defect chalcopyrite HgGa2Te4 (space group I-4)
functional: r2SCAN with spin–orbit coupling
remark: The undoped crystal's own electrons and holes change the coefficient by 10 μV/K or more up to 10¹⁸ per cm³ at 900 K, and the second set's often at heavier doping and lower temperature too. Those values hang on the gap, and on giving electrons and holes the same relaxation time. r2SCAN usually makes a gap too narrow. HSE06 gives these bands a gap of 1.25 eV
intrinsic Seebeck coefficient at 600 K: -396 uV/K
intrinsic Seebeck coefficient at 900 K: -296 uV/K

HfPN3 (space group C2/c), holes
functional: HSE06 with spin–orbit coupling
thermoelectric power at 600 K and a carrier density of 1e+18 cm⁻³: 652 uV/K
thermoelectric power at 600 K and a carrier density of 1e+19 cm⁻³: 454 uV/K
thermoelectric power at 600 K and a carrier density of 1e+20 cm⁻³: 261 uV/K
thermoelectric power at 600 K and a carrier density of 1e+21 cm⁻³: 102 uV/K

zinc tantalate (space group Imm2)
functional: DFT-r2SCAN
largest squared electromechanical coupling factor for thickness-shear vibration: 29.1 %
max. e31,f (clamped film): 5.64 C/m²
maximum piezoelectric energy-harvesting figure of merit (FOM): 56.1 GPa

BaSnS₃ (barium tin sulfide) (space group Pnma)
functional: r2SCAN with spin–orbit coupling
remark: The undoped crystal's own electrons and holes change the coefficient by 10 μV/K or more up to 10¹⁸ per cm³ at 900 K, and the second set's often at heavier doping and lower temperature too. Those values hang on the gap, and on giving electrons and holes the same relaxation time. r2SCAN usually makes a gap too narrow. HSE06 gives these bands a gap of 1.68 eV
S (undoped, τ ∝ 1/DOS, 600 K): -640 uV/K
S (undoped, τ ∝ 1/DOS, 900 K): -468 uV/K

LaBiV₂O₈ (lanthanum bismuth vanadium oxide) (space group I4̄m2)
functional: DFT-r2SCAN
C11: 195 GPa
C12: 45.5 GPa
C13: 84.6 GPa
C33: 289 GPa
C44: 33.6 GPa
C66: 7.7 GPa

RhHf2N2 (space group I4/mmm)
functional: PBEsol with spin–orbit coupling
highest phonon energy ħω_max: 84 meV

Zn2Sn2Sb3P (space group C2)
functional: r2SCAN and r2SCAN+rVV10
ε(0): 18

Ge3SiO8 (space group P3221)
functional: DFT-r2SCAN
remark: signs depend on the cell's orientation
second-order nonlinear coefficient d11: -1.26 pm/V